First-principles data

PBE+D3(BJ) predicts that WMoS3Se (Cm, #8) ((100) in-plane biaxial strain of +1.5%) has a lattice parameter a of 24.24 Å, a cell length b of 3.234 Å, a lattice parameter c of 5.603 Å, a density of 6.902 g/cc, an average nearest-neighbor distance of 2.433 Å and a minimum first-shell coordination distance d_min of W of 2.403 Å.
GFN1-xTB (tight binding) gives 4H-SiC ((0001) in-plane biaxial strain of -1%) a computed lowest direct band-gap energy E_dir of 3.094 eV. Measurements on unstrained SiC (3C, F-43m) find a smallest direct gap of 6.0 eV (298 K).
DFT-PBEsol gives Ca2ZnO2Cl2 (I4/mmm) a density of 3.671 g/cc, an average nearest-neighbor distance of 2.314 Å, a lattice parameter a of 3.950 Å, a lattice parameter c of 14.40 Å and a ⟨d_NN⟩ (Zn site, 4-fold coordination) of 1.975 Å.
DFT-r2SCAN gives ZrAlB4 (Pmmm, #47) a DOS within ~0.2 eV of E_F of 0.146 states/eV per atom.